Simulation summary

| Formula | Symmetry | System | Theory | Remark | Result |
|---|---|---|---|---|---|
| tetragonal Si2CGe | #122 | +1.5% biaxial strain in the (100) plane | DFT-r2SCAN | - | theoretical smallest direct gap 0.792 eV |
| Pt3PdGeSi3 | Pm | +1% biaxial strain in the (010) plane | DFT-r2SCAN | - | volume 15.5 Å³/atom |
| ZrMoN2 | P-6m2 | +1% biaxial strain in the (0001) plane | DFT-PBEsol | - | volume 11.0 Å³/atom |
| hexagonal ordered InSe0.5S0.5 | #187 | -1% uniaxial strain along [11-20] | PBE+D3(BJ) | doubtful: the differences between the cells may be largely numerical noise or rounding | directional harmonic mean hole mass ⟨1/mh*⟩⁻¹ 0.193 m0 |
| hexagonal ReSSe | #186 | - | optB88-vdW | - | bulk modulus B 41 GPa |
| Zr4TiN5 | R-3m | -0.5% biaxial strain in the (0001) plane | DFT-PBEsol | - | unit-cell edge length a 3.163 Å; lattice parameter c 38.96 Å; calculated density 7.125 g/cm3; average nearest-neighbor distance 2.231 Å; smallest first-neighbour distance of zirconium 2.253 Å; largest Zr–ligand distance in the first coordination shell 2.268 Å |
| cubic NbN | #225 | at 7.5 GPa | rev-vdW-DF2 | doubtful | DOS within ~0.2 eV of EF 0.443 states/eV per atom |
| tetragonal Rh2Ni3Al10 | #123 | +4.5% biaxial strain in the (001) plane | DFT-PBE | - | volume 17.2 Å³/atom |
| hexagonal WP | #187 | +1.5% biaxial strain in the (0001) plane | DFT-PBEsol | without LO-TO splitting | maximum zone-center phonon frequency (no LO-TO splitting) 398 cm^-1 |
| orthorhombic CeLaZn4 | #44 | -0.75% biaxial strain in the (001) plane | MACE-MPA-0 (machine-learned potential) | - | strain energy Es 0.521 meV/atom; average in-plane stress (tensile positive) -0.506 GPa |
| tetragonal La2TiGaO6 | #123 | at 20 GPa | r2SCAN+D3(BJ)-ATM | - | magnetization M 0.07 Bohr magnetons per atom |
| L12 Pt3Pb | #221 | - | DFT-PBEsol | - | DOS within ~0.2 eV of EF 0.280 states/eV per atom; average Fermi velocity 3.044 10⁵ m/s; G_VRH 53.19 GPa; E_Hill 147.0 GPa; elastic constant C11 259.8 GPa; elastic constant C12 180.7 GPa |
| InGaAl2N4 | P3m1 | +3% uniaxial strain along [0001], other dimensions held | GW (G0W0 from PBE) | - | theoretical smallest direct gap 1.744 eV |
| tetragonal Ba2Fe2OS2F2 | #139 | -3.6% uniaxial strain along [001] | PET-OMat-S (machine-learned potential) | - | strain energy Es 5.273 meV/atom; applied uniaxial stress (σ > 0 for tension) -2.492 GPa |
| monoclinic LaTiFe4Si4 | #12 | -1.5% uniaxial strain along [010] | DFT-PBE | - | volume 14.5 Å³/atom |
| orthorhombic YSc6InN8 | #65 | +4.5% biaxial strain in the (001) plane, other dimensions held | DFT-PBE | - | CBM effective mass 0.29 m0 |